Relaxed structures from a DFT study of an N vacancy near the interface of pseudomorphic Al0.5Ga0.5N on GaN(0001)

They can include metastable forms and reference structures, such as a clean host or a free molecule. Learned potentials proposed many of the starting structures, and made any amorphous part.

A periodic cell (Al40Ga120N159, charge -1), relaxed in r2SCAN:
319
Lattice="12.7344 0 0 0 11.0283 0 0 0 25.6158" pbc="T T T"
N 3.175 1.829 0.678
N 6.359 1.834 0.728
N 9.54 1.832 0.679
N 12.728 1.83 0.722
N 1.582 4.587 0.676
N 4.769 4.591 0.722
N 7.947 4.59 0.68
N 11.134 4.589 0.721
N 3.176 7.348 0.722
N 6.355 7.348 0.679
N 9.54 7.349 0.723
N 12.722 7.347 0.676
N 1.587 10.105 0.72
N 4.766 10.103 0.68
N 7.95 10.106 0.727
N 11.131 10.104 0.677
Ga 4.761 0.909 1.344
Ga 11.128 0.91 1.338
Ga 3.172 3.665 1.335
Ga 9.534 3.668 1.338
Ga 12.728 3.67 1.344
Ga 1.576 6.424 1.333
Ga 7.941 6.425 1.341
Ga 11.135 6.43 1.344
Ga 3.18 9.188 1.35
Ga 6.351 9.181 1.344
Ga 12.721 9.185 1.334
Ga 1.589 0.915 1.352
Ga 7.954 0.917 1.354
Ga 6.362 3.674 1.355
Ga 4.771 6.431 1.35
Ga 9.546 9.188 1.351
N 1.582 0.907 3.304
N 4.76 0.905 3.302
N 7.944 0.912 3.307
N 11.124 0.908 3.294
N 3.173 3.661 3.289
N 6.35 3.669 3.307
N 9.528 3.666 3.294
N 12.715 3.66 3.293
N 1.57 6.42 3.288
N 4.759 6.425 3.3
N 7.934 6.424 3.298
N 11.12 6.423 3.292
N 3.171 9.181 3.3
N 6.348 9.179 3.303
N 9.536 9.183 3.302
N 12.719 9.187 3.288
Ga 3.17 1.827 3.945
Ga 6.349 1.83 3.944
Ga 9.536 1.829 3.941
Ga 12.72 1.821 3.936
Ga 1.576 4.574 3.92
Ga 4.757 4.59 3.944
Ga 7.94 4.587 3.944
Ga 11.124 4.583 3.929
Ga 3.164 7.341 3.932
Ga 9.528 7.343 3.934
Ga 12.709 7.347 3.919
Ga 1.581 10.095 3.944
Ga 7.941 10.1 3.941
Ga 11.128 10.1 3.939
Ga 6.343 7.342 3.951
Ga 4.756 10.096 3.954
N 3.166 1.821 5.897
N 6.344 1.832 5.9
N 9.533 1.827 5.894
N 12.72 1.81 5.889
N 1.569 4.554 5.86
N 4.75 4.595 5.899
N 7.933 4.584 5.897
N 11.12 4.578 5.881
N 3.147 7.331 5.878
N 6.328 7.339 5.906
N 9.516 7.342 5.886
N 12.688 7.349 5.859
N 1.584 10.086 5.899
N 4.747 10.088 5.909
N 7.938 10.101 5.895
N 11.124 10.096 5.891
Ga 1.58 0.893 6.545
Ga 4.756 0.902 6.541
Ga 7.937 0.913 6.537
Ga 11.124 0.903 6.532
Ga 3.165 3.663 6.532
Ga 6.335 3.674 6.547
Ga 9.527 3.666 6.531
Ga 12.711 3.651 6.519
Ga 1.539 6.401 6.467
Ga 7.926 6.425 6.536
Ga 11.111 6.419 6.517
Ga 6.347 9.18 6.542
Ga 9.531 9.179 6.532
Ga 12.72 9.177 6.529
Ga 4.724 6.433 6.568
Ga 3.162 9.146 6.571
N 1.459 6.352 8.365
N 1.589 0.88 8.504
N 4.76 0.901 8.489
N 7.938 0.921 8.492
N 11.123 0.899 8.484
N 12.693 3.625 8.47
N 3.17 3.664 8.482
N 6.327 3.686 8.504
N 9.521 3.666 8.482
N 7.917 6.429 8.483
N 11.085 6.412 8.467
N 4.697 6.455 8.529
N 3.172 9.109 8.534
N 6.358 9.188 8.488
N 9.536 9.182 8.487
N 12.729 9.178 8.479
Ga 3.176 1.829 9.129
Ga 6.342 1.843 9.134
Ga 9.54 1.83 9.121
Ga 12.725 1.799 9.128
Ga 1.549 4.555 9.086
Ga 7.934 4.595 9.126
Ga 11.12 4.576 9.113
Ga 9.513 7.341 9.124
Ga 12.684 7.329 9.084
Ga 6.324 7.352 9.136
Ga 4.758 10.085 9.14
Ga 7.946 10.108 9.128
Ga 11.139 10.091 9.121
Ga 4.735 4.628 9.165
Ga 1.609 10.058 9.164
Ga 2.987 7.231 9.251
N 1.564 4.544 11.037
N 12.698 7.35 11.036
N 0.023 1.789 11.084
N 9.567 1.843 11.075
N 3.201 1.858 11.082
N 6.368 1.901 11.091
N 7.962 4.611 11.079
N 11.138 4.576 11.07
N 4.735 4.742 11.123
N 6.436 7.392 11.075
N 9.559 7.353 11.08
N 1.707 10.012 11.121
N 7.996 10.141 11.084
N 11.18 10.103 11.074
N 4.85 10.174 11.078
Ga 1.678 6.47 11.444
Ga 1.643 0.866 11.707
Ga 11.153 0.905 11.716
Ga 4.791 0.951 11.725
Ga 7.962 0.953 11.707
Ga 0.002 3.649 11.695
Ga 3.182 3.715 11.708
Ga 9.544 3.678 11.715
Ga 6.334 3.759 11.713
Ga 7.971 6.444 11.724
Ga 11.153 6.422 11.696
Ga 0.05 9.169 11.705
Ga 6.409 9.22 11.72
Ga 9.58 9.194 11.703
Ga 4.721 6.722 11.78
Ga 3.41 9.023 11.784
N 1.616 6.445 13.564
N 1.64 0.947 13.662
N 4.765 0.922 13.698
N 11.126 0.908 13.686
N 8.005 0.953 13.664
N 0.045 3.703 13.65
N 3.169 3.669 13.68
N 6.413 3.713 13.667
N 9.53 3.667 13.685
N 7.953 6.429 13.696
N 4.848 6.46 13.742
N 11.198 6.455 13.651
N 3.242 9.248 13.747
N 6.362 9.19 13.699
N 9.604 9.218 13.66
N 12.725 9.181 13.677
Al 1.614 4.633 14.208
Al 0.049 7.352 14.208
Ga 0.021 1.849 14.265
Al 9.567 1.848 14.262
Al 3.197 1.854 14.261
Ga 6.385 1.861 14.275
Ga 4.79 4.611 14.278
Al 7.973 4.609 14.267
Ga 11.16 4.603 14.265
Ga 3.205 7.369 14.273
Al 6.399 7.37 14.289
Ga 9.581 7.362 14.271
Ga 1.612 10.123 14.277
Al 4.805 10.135 14.291
Ga 7.984 10.124 14.276
Al 11.167 10.113 14.257
N 1.571 4.597 16.127
N 12.728 7.336 16.127
N 3.163 1.83 16.162
N 9.534 1.829 16.161
N 0.045 1.866 16.231
N 6.415 1.869 16.241
N 4.818 4.616 16.248
N 7.942 4.587 16.166
N 11.186 4.621 16.229
N 3.225 7.377 16.248
N 6.363 7.351 16.185
N 9.603 7.38 16.235
N 1.63 10.14 16.247
N 4.771 10.109 16.187
N 8.012 10.14 16.241
N 11.128 10.097 16.158
Al 1.608 0.931 16.796
Ga 4.783 0.933 16.807
Al 7.979 0.933 16.799
Ga 11.153 0.922 16.796
Al 0.023 3.692 16.779
Ga 3.182 3.687 16.79
Al 6.384 3.69 16.801
Ga 9.559 3.681 16.799
Ga 1.601 6.438 16.794
Al 4.795 6.445 16.791
Ga 7.975 6.439 16.807
Al 11.172 6.446 16.781
Ga 0.01 9.186 16.789
Al 3.203 9.204 16.789
Ga 6.383 9.201 16.815
Al 9.575 9.202 16.796
N 1.636 0.948 18.694
N 8.005 0.947 18.696
N 0.048 3.705 18.682
N 6.414 3.704 18.699
N 4.823 6.461 18.694
N 11.192 6.461 18.683
N 3.23 9.219 18.693
N 9.598 9.217 18.694
N 4.753 0.912 18.77
N 11.122 0.906 18.761
N 3.157 3.666 18.759
N 9.531 3.664 18.764
N 1.568 6.42 18.761
N 7.942 6.421 18.77
N 6.349 9.181 18.776
N 12.712 9.174 18.758
Al 3.187 1.845 19.328
Al 9.558 1.842 19.329
Ga 0.017 1.851 19.325
Ga 6.385 1.85 19.333
Al 1.596 4.6 19.327
Ga 4.79 4.607 19.325
Al 7.966 4.598 19.331
Ga 11.163 4.607 19.322
Al 0.007 7.355 19.327
Ga 3.201 7.364 19.323
Al 6.374 7.356 19.33
Ga 9.573 7.362 19.327
Ga 1.608 10.119 19.323
Al 4.78 10.115 19.329
Ga 7.98 10.121 19.334
Al 11.15 10.112 19.326
N 3.152 1.821 21.223
N 9.52 1.82 21.223
N 1.56 4.577 21.222
N 7.928 4.577 21.225
N 6.337 7.334 21.225
N 12.703 7.334 21.222
N 4.744 10.092 21.224
N 11.112 10.092 21.221
N 0.035 1.86 21.29
N 6.404 1.859 21.297
N 4.81 4.616 21.292
N 11.179 4.617 21.289
N 3.219 7.373 21.291
N 9.588 7.373 21.293
N 1.627 10.13 21.29
N 7.997 10.131 21.297
Al 1.599 0.924 21.859
Ga 4.77 0.917 21.861
Al 7.967 0.924 21.865
Ga 11.138 0.917 21.859
Al 0.008 3.681 21.86
Ga 3.178 3.674 21.86
Al 6.375 3.681 21.862
Ga 9.547 3.674 21.86
Ga 1.587 6.431 21.858
Al 4.783 6.438 21.86
Ga 7.955 6.431 21.86
Al 11.151 6.438 21.861
Al 3.191 9.195 21.859
Ga 6.362 9.188 21.86
Al 9.56 9.195 21.862
Ga 12.73 9.188 21.859
N 1.626 0.939 23.755
N 4.739 0.898 23.821
N 7.993 0.939 23.76
N 11.106 0.898 23.819
N 0.034 3.695 23.756
N 3.147 3.655 23.82
N 6.401 3.696 23.758
N 9.514 3.655 23.82
N 1.555 6.412 23.819
N 7.922 6.412 23.82
N 4.809 6.453 23.756
N 11.176 6.453 23.757
N 3.218 9.21 23.756
N 6.331 9.17 23.821
N 9.584 9.21 23.758
N 12.698 9.17 23.819
Ga 0.003 1.838 24.387
Al 3.178 1.834 24.397
Ga 6.369 1.84 24.392
Al 9.545 1.835 24.398
Al 1.586 4.591 24.395
Ga 4.778 4.597 24.388
Al 7.953 4.592 24.397
Ga 11.144 4.596 24.387
Al 6.361 7.35 24.397
Al 12.728 7.349 24.395
Ga 3.186 7.354 24.387
Ga 9.552 7.354 24.389
Ga 1.595 10.111 24.386
Al 4.77 10.106 24.398
Ga 7.961 10.111 24.391
Al 11.137 10.106 24.396

A periodic cell (Al40Ga120N159, net moment 1 μB), relaxed in r2SCAN:
319
Lattice="12.7344 0 0 0 11.0283 0 0 0 25.6158" pbc="T T T"
N 0.006 1.837 0.729
N 3.185 1.833 0.682
N 6.372 1.835 0.725
N 9.553 1.835 0.681
N 1.593 4.592 0.681
N 4.781 4.592 0.727
N 7.962 4.591 0.679
N 11.149 4.594 0.728
N 0.003 7.35 0.682
N 6.37 7.349 0.68
N 3.189 7.351 0.727
N 9.559 7.351 0.726
N 1.597 10.108 0.728
N 4.777 10.106 0.68
N 7.965 10.108 0.726
N 11.146 10.106 0.683
Ga 4.773 0.913 1.338
Ga 7.969 0.919 1.349
Ga 11.142 0.914 1.339
Ga 3.18 3.669 1.336
Ga 6.378 3.675 1.346
Ga 9.551 3.671 1.337
Ga 1.591 6.427 1.337
Ga 4.786 6.433 1.347
Ga 7.96 6.427 1.334
Ga -0.001 9.184 1.341
Ga 3.193 9.191 1.349
Ga 6.365 9.186 1.335
Ga 9.561 9.191 1.349
Ga 1.601 0.919 1.353
Ga 0.01 3.677 1.352
Ga 11.154 6.434 1.351
N 1.6 0.914 3.309
N 4.779 0.912 3.298
N 7.969 0.915 3.304
N 11.149 0.915 3.299
N 0.011 3.674 3.308
N 3.185 3.668 3.295
N 6.379 3.668 3.3
N 9.559 3.671 3.297
N 1.599 6.428 3.296
N 4.787 6.428 3.302
N 7.97 6.426 3.292
N 11.156 6.43 3.307
N 0.006 9.184 3.302
N 3.192 9.186 3.304
N 6.371 9.188 3.293
N 9.561 9.188 3.304
Ga 0.007 1.834 3.937
Ga 3.191 1.833 3.939
Ga 6.373 1.829 3.932
Ga 9.559 1.834 3.937
Ga 1.601 4.594 3.941
Ga 4.783 4.583 3.922
Ga 7.969 4.59 3.932
Ga 11.151 4.59 3.935
Ga 0.013 7.347 3.943
Ga 3.192 7.346 3.928
Ga 9.561 7.348 3.931
Ga 6.382 7.35 3.925
Ga 1.6 10.102 3.939
Ga 4.781 10.103 3.939
Ga 7.966 10.104 3.932
Ga 11.151 10.106 3.938
N 0.011 1.836 5.896
N 3.192 1.83 5.896
N 6.373 1.823 5.891
N 9.56 1.833 5.893
N 1.605 4.598 5.901
N 4.787 4.574 5.875
N 7.97 4.587 5.888
N 11.156 4.59 5.894
N 0.022 7.345 5.903
N 3.203 7.341 5.886
N 9.569 7.347 5.889
N 6.392 7.351 5.876
N 1.606 10.098 5.901
N 4.778 10.098 5.899
N 7.968 10.103 5.89
N 11.153 10.106 5.895
Ga 1.6 0.911 6.53
Ga 4.781 0.907 6.533
Ga 7.967 0.911 6.526
Ga 11.153 0.917 6.529
Ga 0.015 3.675 6.535
Ga 3.192 3.669 6.526
Ga 6.379 3.662 6.519
Ga 9.563 3.671 6.525
Ga 1.619 6.435 6.543
Ga 4.804 6.416 6.485
Ga 7.977 6.426 6.518
Ga 11.159 6.428 6.528
Ga 0.008 9.186 6.53
Ga 3.193 9.168 6.54
Ga 6.375 9.185 6.524
Ga 9.56 9.185 6.526
N 4.847 6.39 8.422
N 1.598 0.908 8.488
N 4.774 0.898 8.493
N 7.966 0.91 8.484
N 11.152 0.922 8.485
N 0.021 3.683 8.497
N 3.188 3.67 8.483
N 6.385 3.651 8.477
N 9.565 3.672 8.481
N 1.639 6.45 8.516
N 7.988 6.423 8.473
N 11.165 6.431 8.485
N 3.188 9.147 8.514
N 0.002 9.19 8.483
N 6.369 9.185 8.48
N 9.556 9.187 8.485
Ga 0.01 1.84 9.123
Ga 3.187 1.833 9.119
Ga 6.369 1.818 9.12
Ga 9.556 1.836 9.116
Ga 1.613 4.612 9.139
Ga 4.795 4.569 9.098
Ga 7.97 4.586 9.11
Ga 11.153 4.594 9.121
Ga 6.399 7.344 9.094
Ga 9.568 7.348 9.118
Ga 0.021 7.356 9.122
Ga 1.594 10.095 9.123
Ga 4.769 10.086 9.136
Ga 7.96 10.101 9.118
Ga 11.146 10.112 9.117
Ga 3.292 7.295 9.161
N 6.378 7.354 11.049
N 3.173 1.849 11.074
N 6.341 1.814 11.079
N 9.542 1.842 11.071
N -0.001 1.868 11.082
N 4.774 4.581 11.055
N 7.956 4.588 11.065
N 11.138 4.601 11.079
N 1.617 4.688 11.097
N 9.54 7.353 11.076
N 12.708 7.374 11.071
N 4.703 10.047 11.093
N 1.555 10.124 11.076
N 7.933 10.106 11.076
N 11.123 10.128 11.073
Ga 4.726 6.461 11.574
Ga 1.584 0.932 11.71
Ga 4.741 0.888 11.717
Ga 7.95 0.917 11.705
Ga 11.137 0.936 11.716
Ga 0.016 3.72 11.71
Ga 3.176 3.693 11.714
Ga 6.363 3.667 11.699
Ga 9.547 3.676 11.714
Ga 7.95 6.425 11.71
Ga 11.133 6.438 11.71
Ga 3.072 9.093 11.746
Ga 6.338 9.183 11.71
Ga 9.534 9.195 11.703
Ga 12.704 9.204 11.72
Ga 1.616 6.575 11.762
N 4.766 6.472 13.576
N 1.611 0.944 13.662
N 4.731 0.903 13.681
N 7.979 0.942 13.658
N 11.101 0.909 13.682
N 0.022 3.703 13.661
N 3.14 3.663 13.679
N 6.386 3.701 13.651
N 9.51 3.663 13.681
N 1.536 6.42 13.727
N 7.91 6.417 13.674
N 11.158 6.458 13.663
N 3.197 9.22 13.695
N 6.321 9.178 13.675
N 9.567 9.214 13.657
N 12.685 9.18 13.688
Ga 4.76 4.616 14.245
Al 6.339 7.354 14.232
Al 3.173 1.844 14.264
Ga 6.354 1.844 14.271
Al 9.539 1.844 14.263
Ga 12.724 1.848 14.276
Al 1.581 4.598 14.269
Al 7.947 4.599 14.258
Ga 11.133 4.603 14.278
Ga 3.167 7.359 14.285
Ga 9.533 7.358 14.274
Al 12.711 7.363 14.28
Ga 1.571 10.121 14.288
Al 4.765 10.115 14.265
Ga 7.945 10.113 14.273
Al 11.126 10.117 14.265
N 6.314 7.332 16.136
N 3.141 1.824 16.159
N 9.506 1.823 16.158
N 0.018 1.861 16.235
N 6.385 1.861 16.23
N 1.549 4.577 16.165
N 4.795 4.624 16.213
N 7.916 4.58 16.153
N 11.161 4.617 16.236
N 12.685 7.341 16.171
N 3.205 7.372 16.241
N 9.565 7.373 16.233
N 1.607 10.133 16.244
N 4.734 10.095 16.161
N 7.975 10.129 16.232
N 11.096 10.096 16.16
Al 1.586 0.929 16.803
Ga 4.758 0.919 16.803
Al 7.951 0.925 16.797
Ga 11.123 0.92 16.805
Ga 3.17 3.678 16.799
Al 6.359 3.685 16.79
Ga 9.531 3.676 16.803
Al 12.728 3.683 16.803
Ga 1.572 6.432 16.804
Al 4.769 6.439 16.799
Ga 7.933 6.433 16.794
Al 11.131 6.44 16.803
Al 3.178 9.198 16.799
Ga 6.347 9.184 16.797
Al 9.542 9.197 16.799
Ga 12.712 9.193 16.811
N 1.619 0.944 18.696
N 7.985 0.942 18.691
N 0.026 3.7 18.696
N 6.393 3.7 18.686
N 4.804 6.456 18.692
N 11.167 6.456 18.696
N 3.21 9.214 18.694
N 9.577 9.214 18.693
N 4.736 0.903 18.763
N 11.102 0.904 18.764
N 3.147 3.662 18.76
N 9.51 3.66 18.762
N 1.551 6.418 18.764
N 7.916 6.418 18.757
N 6.327 9.171 18.758
N 12.693 9.176 18.769
Ga 0 1.846 19.335
Al 3.173 1.839 19.332
Ga 6.367 1.847 19.331
Al 9.538 1.838 19.332
Al 1.581 4.595 19.332
Ga 4.776 4.602 19.334
Al 7.945 4.596 19.328
Ga 11.141 4.602 19.335
Ga 3.184 7.359 19.332
Al 6.355 7.352 19.332
Ga 9.548 7.359 19.332
Al 12.722 7.352 19.334
Ga 1.592 10.117 19.334
Al 4.764 10.108 19.33
Ga 7.957 10.116 19.331
Al 11.129 10.11 19.335
N 3.144 1.819 21.224
N 9.511 1.819 21.224
N 1.553 4.575 21.224
N 7.919 4.576 21.222
N 6.328 7.333 21.224
N 12.694 7.333 21.226
N 4.736 10.09 21.223
N 11.102 10.09 21.226
N 0.027 1.857 21.297
N 6.395 1.858 21.293
N 4.803 4.614 21.295
N 11.17 4.614 21.296
N 3.211 7.371 21.294
N 9.577 7.372 21.294
N 1.619 10.129 21.296
N 7.986 10.129 21.293
Al 1.593 0.923 21.866
Ga 4.763 0.915 21.862
Al 7.96 0.923 21.864
Ga 11.13 0.915 21.865
Al 0.001 3.68 21.866
Ga 3.171 3.672 21.864
Al 6.368 3.68 21.865
Ga 9.538 3.672 21.863
Ga 1.579 6.429 21.864
Al 4.776 6.437 21.865
Ga 7.946 6.429 21.864
Al 11.143 6.437 21.865
Al 3.185 9.194 21.865
Ga 6.354 9.186 21.863
Al 9.551 9.194 21.865
Ga 12.722 9.187 21.864
N 1.628 0.94 23.761
N 4.741 0.899 23.822
N 7.995 0.94 23.759
N 11.108 0.899 23.824
N 0.036 3.697 23.76
N 3.149 3.655 23.823
N 6.403 3.696 23.759
N 9.517 3.656 23.822
N 1.557 6.413 23.823
N 7.925 6.413 23.823
N 4.811 6.454 23.76
N 11.179 6.454 23.76
N 3.219 9.211 23.76
N 6.333 9.17 23.822
N 9.587 9.211 23.76
N 12.7 9.17 23.823
Ga 0.005 1.841 24.392
Al 3.181 1.835 24.399
Ga 6.372 1.84 24.389
Al 9.548 1.836 24.398
Al 1.589 4.593 24.398
Ga 4.781 4.597 24.39
Al 7.957 4.592 24.398
Ga 11.148 4.598 24.391
Al 6.365 7.35 24.398
Ga 3.189 7.355 24.39
Ga 9.557 7.355 24.39
Al 12.732 7.35 24.399
Ga 1.597 10.112 24.391
Al 4.773 10.107 24.397
Ga 7.964 10.112 24.39
Al 11.14 10.107 24.399

A periodic cell (Al40Ga120N159, charge +1), relaxed in r2SCAN:
319
Lattice="12.7344 0 0 0 11.0283 0 0 0 25.6158" pbc="T T T"
N 0.001 1.838 0.73
N 3.181 1.836 0.686
N 6.368 1.838 0.73
N 9.549 1.836 0.684
N 1.59 4.594 0.686
N 4.777 4.595 0.732
N 7.957 4.593 0.685
N 11.144 4.595 0.73
N 3.185 7.352 0.732
N 6.365 7.35 0.686
N 9.552 7.352 0.73
N 12.732 7.35 0.686
N 1.593 10.109 0.731
N 4.773 10.107 0.686
N 7.96 10.109 0.73
N 11.14 10.107 0.684
Ga 1.596 0.922 1.349
Ga 4.77 0.915 1.337
Ga 7.964 0.922 1.348
Ga 11.136 0.915 1.336
Ga 0.004 3.678 1.349
Ga 3.178 3.672 1.337
Ga 6.372 3.678 1.349
Ga 9.545 3.672 1.336
Ga 1.586 6.429 1.337
Ga 4.78 6.435 1.349
Ga 7.954 6.429 1.336
Ga 11.147 6.435 1.349
Ga 3.188 9.193 1.349
Ga 6.362 9.187 1.337
Ga 9.555 9.193 1.348
Ga 12.728 9.187 1.337
N 1.593 0.919 3.308
N 4.773 0.917 3.3
N 7.96 0.919 3.306
N 11.14 0.917 3.299
N 0.001 3.676 3.308
N 3.181 3.674 3.301
N 6.368 3.676 3.307
N 9.548 3.674 3.299
N 1.589 6.431 3.303
N 4.777 6.433 3.31
N 7.957 6.431 3.3
N 11.144 6.433 3.308
N 3.185 9.19 3.31
N 6.365 9.188 3.301
N 9.552 9.19 3.306
N 12.732 9.188 3.301
Ga 3.184 1.837 3.932
Ga 6.367 1.837 3.928
Ga 9.551 1.838 3.932
Ga 12.732 1.837 3.929
Ga 1.591 4.594 3.932
Ga 4.775 4.592 3.928
Ga 7.96 4.595 3.932
Ga 11.14 4.593 3.929
Ga -0.001 7.352 3.932
Ga 3.182 7.351 3.926
Ga 6.369 7.352 3.931
Ga 9.549 7.351 3.929
Ga 1.589 10.109 3.928
Ga 4.777 10.11 3.931
Ga 7.959 10.109 3.928
Ga 11.142 10.11 3.932
N -0.001 1.837 5.892
N 3.183 1.837 5.894
N 6.366 1.837 5.892
N 9.55 1.838 5.893
N 1.591 4.595 5.898
N 4.774 4.594 5.896
N 7.959 4.594 5.894
N 11.142 4.594 5.893
N 0 7.351 5.898
N 3.183 7.351 5.9
N 6.367 7.351 5.897
N 9.55 7.351 5.892
N 1.591 10.108 5.895
N 4.775 10.108 5.897
N 7.958 10.109 5.891
N 11.142 10.109 5.893
Ga 1.589 0.92 6.519
Ga 4.776 0.92 6.52
Ga 7.959 0.919 6.52
Ga 11.141 0.919 6.52
Ga 3.183 3.673 6.519
Ga 6.369 3.673 6.52
Ga 9.55 3.675 6.521
Ga 12.73 3.673 6.52
Ga 1.588 6.431 6.509
Ga 4.778 6.43 6.507
Ga 7.961 6.431 6.52
Ga 11.139 6.431 6.52
Ga 3.183 9.193 6.507
Ga 6.37 9.191 6.519
Ga 9.55 9.19 6.52
Ga 12.73 9.191 6.519
N 1.591 0.915 8.484
N 4.774 0.915 8.482
N 7.957 0.92 8.483
N 11.142 0.92 8.481
N 0.001 3.676 8.485
N 3.183 3.673 8.481
N 6.364 3.676 8.485
N 9.55 3.677 8.481
N 1.593 6.434 8.497
N 4.774 6.433 8.497
N 7.957 6.433 8.482
N 11.143 6.432 8.485
N 3.182 9.188 8.497
N 6.367 9.19 8.48
N 9.549 9.189 8.482
N 12.732 9.19 8.48
Ga 3.184 7.351 9.034
Ga 3.184 1.833 9.11
Ga 6.366 1.836 9.113
Ga 9.551 1.839 9.111
Ga 12.731 1.836 9.113
Ga 1.593 4.585 9.109
Ga 4.772 4.583 9.111
Ga 7.96 4.594 9.111
Ga 11.139 4.593 9.114
Ga 6.377 7.358 9.108
Ga 9.549 7.352 9.113
Ga 12.726 7.358 9.109
Ga 1.579 10.11 9.111
Ga 4.786 10.112 9.108
Ga 7.96 10.111 9.113
Ga 11.139 10.112 9.11
N 0.005 1.835 11.074
N 3.184 1.836 11.067
N 6.354 1.836 11.074
N 9.551 1.84 11.068
N 1.607 4.612 11.067
N 4.757 4.609 11.072
N 7.956 4.596 11.068
N 11.142 4.593 11.074
N 0.021 7.356 11.067
N 6.348 7.355 11.066
N 9.547 7.351 11.074
N 1.596 10.085 11.071
N 4.767 10.089 11.066
N 7.952 10.108 11.073
N 11.146 10.11 11.067
Ga 1.596 0.917 11.707
Ga 4.768 0.916 11.717
Ga 7.959 0.922 11.704
Ga 11.139 0.92 11.715
Ga 3.18 3.667 11.719
Ga 6.369 3.678 11.706
Ga 9.547 3.674 11.715
Ga 12.732 3.676 11.706
Ga 1.587 6.431 11.72
Ga 4.773 6.435 11.706
Ga 7.957 6.427 11.716
Ga 11.141 6.428 11.706
Ga 3.184 9.184 11.706
Ga 6.37 9.192 11.719
Ga 9.55 9.194 11.704
Ga 12.724 9.192 11.719
N 4.795 6.457 13.642
N 3.214 9.194 13.642
N 1.624 0.932 13.653
N 4.741 0.896 13.676
N 7.988 0.939 13.654
N 11.111 0.902 13.677
N 0.034 3.695 13.653
N 3.151 3.654 13.677
N 6.394 3.696 13.652
N 9.518 3.659 13.677
N 1.569 6.419 13.668
N 7.923 6.416 13.676
N 11.175 6.452 13.652
N 6.336 9.172 13.676
N 9.581 9.209 13.654
N 12.701 9.172 13.677
Ga -0.001 1.837 14.278
Al 3.183 1.833 14.267
Ga 6.368 1.837 14.278
Al 9.55 1.839 14.265
Al 1.593 4.587 14.265
Ga 4.773 4.589 14.278
Al 7.958 4.595 14.265
Ga 11.142 4.595 14.279
Ga 3.184 7.352 14.295
Al 6.37 7.356 14.263
Ga 9.551 7.354 14.277
Al 12.728 7.357 14.265
Ga 1.585 10.109 14.279
Al 4.78 10.108 14.264
Ga 7.962 10.113 14.279
Al 11.139 10.112 14.266
N 3.149 1.819 16.157
N 9.516 1.818 16.156
N 0.03 1.855 16.23
N 6.394 1.855 16.23
N 1.558 4.578 16.153
N 4.803 4.615 16.228
N 7.924 4.575 16.155
N 11.172 4.612 16.231
N 6.33 7.331 16.152
N 12.703 7.331 16.153
N 3.212 7.369 16.236
N 9.579 7.368 16.23
N 1.623 10.124 16.228
N 4.738 10.087 16.152
N 7.986 10.126 16.232
N 11.109 10.089 16.157
Al 1.595 0.921 16.803
Ga 4.766 0.913 16.808
Al 7.962 0.922 16.803
Ga 11.133 0.914 16.808
Al 0.003 3.678 16.802
Ga 3.174 3.671 16.809
Al 6.371 3.678 16.802
Ga 9.541 3.67 16.808
Ga 1.58 6.427 16.814
Al 4.78 6.435 16.808
Ga 7.949 6.427 16.807
Al 11.145 6.435 16.802
Al 3.187 9.194 16.808
Ga 6.357 9.184 16.808
Al 9.554 9.192 16.803
Ga 12.724 9.185 16.809
N 1.626 0.938 18.693
N 7.992 0.939 18.693
N 0.035 3.696 18.692
N 6.4 3.696 18.692
N 4.809 6.453 18.695
N 11.177 6.453 18.692
N 3.217 9.21 18.695
N 9.585 9.21 18.693
N 4.742 0.899 18.762
N 11.11 0.9 18.763
N 3.15 3.657 18.762
N 9.518 3.658 18.762
N 1.559 6.414 18.765
N 7.925 6.415 18.762
N 6.333 9.171 18.762
N 12.702 9.171 18.762
Ga 0.007 1.842 19.338
Al 3.178 1.834 19.337
Ga 6.374 1.842 19.338
Al 9.545 1.835 19.336
Al 1.586 4.591 19.338
Ga 4.782 4.598 19.34
Al 7.953 4.592 19.336
Ga 11.149 4.599 19.338
Al 6.362 7.349 19.338
Al 12.728 7.349 19.338
Ga 3.19 7.356 19.341
Ga 9.557 7.356 19.338
Ga 1.598 10.113 19.34
Al 4.77 10.106 19.338
Ga 7.966 10.114 19.338
Al 11.137 10.106 19.336
N 3.147 1.817 21.227
N 9.514 1.817 21.226
N 1.556 4.574 21.228
N 7.922 4.574 21.226
N 6.331 7.331 21.227
N 12.698 7.331 21.227
N 4.739 10.088 21.228
N 11.106 10.088 21.226
N 0.031 1.856 21.297
N 6.397 1.856 21.297
N 4.806 4.613 21.298
N 11.173 4.613 21.296
N 3.214 7.37 21.299
N 9.581 7.37 21.296
N 1.622 10.127 21.298
N 7.989 10.127 21.296
Al 1.595 0.921 21.869
Ga 4.766 0.913 21.869
Al 7.963 0.921 21.868
Ga 11.133 0.913 21.867
Al 0.004 3.678 21.869
Ga 3.174 3.67 21.869
Al 6.371 3.678 21.869
Ga 9.541 3.67 21.867
Ga 1.582 6.427 21.869
Al 4.779 6.435 21.87
Ga 7.949 6.427 21.868
Al 11.146 6.435 21.869
Al 3.187 9.193 21.87
Ga 6.358 9.185 21.869
Al 9.554 9.192 21.869
Ga 12.724 9.185 21.869
N 1.627 0.939 23.764
N 4.74 0.898 23.827
N 7.994 0.939 23.763
N 11.108 0.898 23.826
N 0.035 3.696 23.764
N 3.149 3.656 23.827
N 6.402 3.696 23.764
N 9.516 3.656 23.826
N 1.557 6.413 23.828
N 7.924 6.413 23.826
N 4.811 6.453 23.765
N 11.178 6.454 23.763
N 3.219 9.21 23.765
N 6.332 9.17 23.827
N 9.586 9.21 23.763
N 12.7 9.17 23.827
Ga 0.004 1.84 24.392
Al 3.18 1.836 24.401
Ga 6.372 1.84 24.392
Al 9.547 1.836 24.4
Al 1.588 4.593 24.401
Ga 4.78 4.597 24.393
Al 7.956 4.593 24.401
Ga 11.147 4.597 24.392
Al 6.364 7.35 24.401
Al 12.731 7.35 24.401
Ga 3.188 7.354 24.394
Ga 9.555 7.354 24.392
Ga 1.596 10.112 24.393
Al 4.772 10.107 24.401
Ga 7.963 10.112 24.392
Al 11.139 10.107 24.4
